formula	theory	remark	segregation energy from the same defect in bulk TiN (negative if bound) [eV]
diffusion of the N self-interstitial along the Σ5 (210)[001] symmetric tilt grain boundary in rock-salt TiN	r2SCAN	not checked against measurements	-4.13